Calculated properties

formula & space group & theory & computed band gap E$_g$ [eV] \\
\hline
Sr2InNbO6 & C2/m & hybrid DFT (HSE06) & 5.17 \\
AlAsS$_4$ & I$\bar{4}$, No. 82 & hybrid DFT (HSE06) & 2.67 \\